1. Sc15In16GaO48 (space group R3): r²SCANh heat of formation -2.78 eV/atom